Simulation summary

DFT (PBEsol) gives MgZn4S4Se (No. 160) (+3% uniaxial deformation along [0001]) a conduction-band effective mass of 0.15 m₀.